DFT (r2SCAN) predicts that tetragonal YHgIn₂ (P4/mmm, tetragonal) has an ε2 at 3 eV excluding the intraband (Drude) term of 7.9 and an ε2 at 5 eV excluding the intraband (Drude) term of 6.8.
DFT (r2SCAN) predicts that tetragonal La₂AgGa₇ (P4mm, tetragonal) has an ε2 at 3 eV excluding the intraband (Drude) term of 17 and an ε2 at 5 eV excluding the intraband (Drude) term of 6.8.
DFT (r2SCAN) predicts that hexagonal Y₃RuIn₃Sn₂ (P6̄2m, hexagonal) has an ε2 at 3 eV excluding the intraband (Drude) term of 21 and an ε2 at 5 eV excluding the intraband (Drude) term of 7.5.
DFT (r2SCAN) predicts that monoclinic Ta₃Nb₄W₂ (C2/m, monoclinic) has an ε2 at 3 eV excluding the intraband (Drude) term of 20 and an ε2 at 5 eV excluding the intraband (Drude) term of 22.
DFT (r2SCAN) gives orthorhombic Sr₂Ir₂Zn (Immm, orthorhombic) an ε2 at 3 eV excluding the intraband (Drude) term of 11 and an ε2 at 5 eV excluding the intraband (Drude) term of 5.4.
DFT (r2SCAN) gives Ti3Au4Al (I4/mmm) an ε2 at 3 eV excluding the intraband (Drude) term of 11 and an ε2 at 5 eV excluding the intraband (Drude) term of 11.
DFT (r2SCAN) predicts that NiAs-type TiSe has an ε2 at 0.5 eV excluding the intraband (Drude) term of 40, an ε2 at 0.75 eV excluding the intraband (Drude) term of 32, an ε2 at 1 eV excluding the intraband (Drude) term of 29, an ε2 at 1.25 eV excluding the intraband (Drude) term of 25, an ε2 at 1.5 eV excluding the intraband (Drude) term of 17 and an ε2 at 2 eV excluding the intraband (Drude) term of 11.
DFT (r2SCAN) predicts that orthorhombic BiIn₂TeO₈ (Cmmm, orthorhombic) has an ε2 at 0.5 eV excluding the intraband (Drude) term of 0.00, an ε2 at 0.75 eV excluding the intraband (Drude) term of 0.00, an ε2 at 1 eV excluding the intraband (Drude) term of 0.00, an ε2 at 1.25 eV excluding the intraband (Drude) term of 0.00, an ε2 at 1.5 eV excluding the intraband (Drude) term of 0.05 and an ε2 at 2 eV excluding the intraband (Drude) term of 0.82.
DFT (r2SCAN) gives tetragonal TiZn (P4/mmm, tetragonal) an ε2 at 0.5 eV excluding the intraband (Drude) term of 19, an ε2 at 0.75 eV excluding the intraband (Drude) term of 19, an ε2 at 1 eV excluding the intraband (Drude) term of 24, an ε2 at 1.25 eV excluding the intraband (Drude) term of 24, an ε2 at 1.5 eV excluding the intraband (Drude) term of 23 and an ε2 at 2 eV excluding the intraband (Drude) term of 18.
r2SCAN+rVV10 predicts that trigonal Ba₃In₂SnBi₆ (P3̄m1, trigonal) has an ε2 at 0.5 eV excluding the intraband (Drude) term of 40, an ε2 at 0.75 eV excluding the intraband (Drude) term of 34, an ε2 at 1 eV excluding the intraband (Drude) term of 33, an ε2 at 1.25 eV excluding the intraband (Drude) term of 30, an ε2 at 1.5 eV excluding the intraband (Drude) term of 27 and an ε2 at 2 eV excluding the intraband (Drude) term of 19.
r2SCAN+rVV10 gives tetragonal In₂Sn₂Bi (I4/mmm, tetragonal) an ε2 at 0.5 eV excluding the intraband (Drude) term of 152, an ε2 at 0.75 eV excluding the intraband (Drude) term of 86, an ε2 at 1 eV excluding the intraband (Drude) term of 79, an ε2 at 1.25 eV excluding the intraband (Drude) term of 49, an ε2 at 1.5 eV excluding the intraband (Drude) term of 39 and an ε2 at 2 eV excluding the intraband (Drude) term of 34.
DFT (r2SCAN) predicts that tetragonal Sr₂Ir₄GaGe₃ (P4̄m2, tetragonal) has an ε2 at 0.5 eV excluding the intraband (Drude) term of 55, an ε2 at 0.75 eV excluding the intraband (Drude) term of 49, an ε2 at 1 eV excluding the intraband (Drude) term of 34, an ε2 at 1.25 eV excluding the intraband (Drude) term of 27, an ε2 at 1.5 eV excluding the intraband (Drude) term of 22 and an ε2 at 2 eV excluding the intraband (Drude) term of 16.
DFT (r2SCAN) gives V6CoAs (Pm-3) an ε2 at 3 eV excluding the intraband (Drude) term of 18 and an ε2 at 5 eV excluding the intraband (Drude) term of 12.
DFT (r2SCAN) predicts that tetragonal CeBiNpN₂ (I4mm, tetragonal) has an ε2 at 3 eV excluding the intraband (Drude) term of 9.4 and an ε2 at 5 eV excluding the intraband (Drude) term of 7.2.
DFT (r2SCAN) predicts that tetragonal V₃Cr₂Al (P4/mmm, tetragonal) has an ε2 at 0.5 eV excluding the intraband (Drude) term of 47, an ε2 at 0.75 eV excluding the intraband (Drude) term of 33, an ε2 at 1 eV excluding the intraband (Drude) term of 28, an ε2 at 1.25 eV excluding the intraband (Drude) term of 28, an ε2 at 1.5 eV excluding the intraband (Drude) term of 33 and an ε2 at 2 eV excluding the intraband (Drude) term of 25.
DFT (r2SCAN) predicts that orthorhombic ScTa₂C₃ (Immm, orthorhombic) has an ε2 at 3 eV excluding the intraband (Drude) term of 11 and an ε2 at 5 eV excluding the intraband (Drude) term of 11.